Calculated properties

formula & symmetry & method & theoretical lowest direct band-gap energy E_dir [eV] \\
\hline
LuYAl2O6 & R32, #155 & DFT (PBE) & 5.265 \\